First-principles data

Compound & Case & Method & Remark & IAO atomic charge of carbon in the electronic ground state [e] \\
\hline
SiO2 on a 4H-SiC(1-100) substrate & C atom (bonded to 1 C at 1.34 Å and 3 Si at 1.96 to 1.99 Å; bonded to the added C; 0.2 Å into the 4H-SiC from the interface) at interstitial C (charge +1; spin moment 1 μB; 1.1 Å into the amorphous SiO2 from the interface) in a stack & HSE06 hybrid DFT & one small model of the interface; includes a wider rearrangement of the stack; atoms move off their sites & -0.80 \\